Simulation summary

* iron cluster containing 6 atoms, supported on rhodium(111), lowest-energy structure lying parallel to the surface: DFT (PBEsol) shortest Fe-Fe distance within the cluster 2.44 Å, shortest distance to a surface Rh atom 2.39 Å, net Bader charge on the cluster 1.72 e, net Hirshfeld spin moment on the cluster 18.6 μB, adhesion energy against the free cluster frozen in this shape (positive if bound) 16.73 eV
* adsorbed Fe4 cluster on the basal plane of monolayer 1T-HfS2, most stable isomer not lying flat on the surface: r²SCAN+rVV10 shortest Fe-Fe distance within the cluster 2.29 Å, shortest distance to a surface S atom 2.24 Å, net Bader charge on the cluster 1.52 e, net Hirshfeld spin moment on the cluster 11.6 μB, adhesion energy against the free cluster frozen in this shape (positive if bound) 5.69 eV